Calculations on CePd2GeSi (I4mm) with r2SCAN meta-GGA yield a volume per atom of 18.4 Å³/atom.

With r2SCAN meta-GGA, we obtain for Ba8Pd2In3 (C2/m) a N(E_F) of 0.77 per eV per atom.

Calculations on Sr2Al2Si3 (C2/m) with r2SCAN meta-GGA yield a resistivity × MFP, worst axis of 73.2 ×10⁻¹⁶ Ω m².

With r²SCAN+rVV10, we obtain for C13H9N2O3ReS (P-1) a heat of formation of -0.22 eV atom⁻¹.

With r2SCAN meta-GGA, we obtain for Hf3Rh2Ir (P-3m1) a theoretical E_gap of 0.00 eV.

With r²SCAN+U, we obtain for Na3Ti2VO6 (P-1) a conduction-band effective mass of 22.00 mₑ.

With r2SCAN meta-GGA, we obtain for SrCu4As3 (P4/mmm) an unscreened plasma frequency of 3.86 eV, a root mean square (RMS) electron velocity on the Fermi surface of 5.65 ×10⁵ m/s, a ρλ of 19.6 ×10⁻¹⁶ Ω m², a minimum plasma energy ħω_p of 3.85 eV, a largest intraband plasma frequency of 3.88 eV and a resistivity scaling figure of merit ρλ for the best axis of 18.8 ×10⁻¹⁶ Ω m².

With r²SCAN+rVV10, we obtain for Rb3AcPu2Te6 (C2/m) a magnetic moment at the Pu site of 4.98 Bohr magnetons.

With r²SCAN+U, we obtain for Ba3ZrV2O9 (C2) an incompressibility of 128 GPa.

Calculations on Ni5(TeO3)4Cl2 (C2/c) with HSE06 hybrid DFT yield a theoretical E_gap of 4.27 eV.

Calculations on TlAgFe2Cl8 (R-3) with r²SCAN+U+rVV10 yield a net magnetic moment μ of 0.00 μ_B/atom.

Calculations on Y2CoMnO6 (P21/c) with r²SCAN+U yield a V_zz(Y) of -7.26 ×10²¹ V/m², an yttrium electric field gradient (EFG) asymmetry parameter of 0.39, a V_zz(Co) of 10.8 ×10²¹ V/m², a cobalt electric field gradient (EFG) asymmetry parameter of 0.30, an absolute value of eQV_zz/h at the cobalt nucleus of 110 MHz and a max. NQR freq. (Co) of 23.3 MHz.